Formula  Space group  Functional  Remark  Mixing energy relative to LiBaF₃ and AgBaF₃ in the Pm3̄m structure [meV atom⁻¹]
LiAgBa₂F₆  Fm3̄m  PBE  doubtful: the cell and its end members may not have kept one structure  -21.39